Simulation summary

1. 4H-Ag, substitutional gallium (Ga_Ag) (site 2 of 2), 2.78% Ga: HISS DOS within ~0.4 eV of E_F 0.253 states/eV per atom
2. TaP (space group I41md, no. 109), neutral nitrogen interstitial defect (N_i), 36-atom cell: HSE06 calculated energy of the lowest unoccupied state relative to the highest occupied state 0.000 eV
3. Sc4TiAs5 (space group I4/m, no. 87), (100) slab, 8.4 Å film: SCAN+rVV10 WF 4.05 eV
4. ordered Ge0.125Si0.875 (space group Pmma, no. 51), neutral silicon monovacancy (V_Si) (site 5 of 5), 32-atom cell: MVS calculated energy of the lowest unoccupied state relative to the highest occupied state 0.000 eV
5. ordered Cd0.6Zn0.4Se0.2Te0.8 (space group R3m, no. 160), (11-20) slab, 8.8 Å film: rev-vdW-DF2 calculated minimum direct energy gap 1.459 eV
6. RhIn2 (space group Fm-3m, no. 225), (111) slab, 10.9 Å film: r2SCAN+SOC surface energy σ 0.91 J/m2
7. TiFeIrGa (space group F-43m, no. 216): r²SCAN V/N 13.2 A^3/atom
8. La5NO2S4 (space group C2/m, no. 12): SevenNet-0 (machine-learned potential) formation energy -2.54 eV atom⁻¹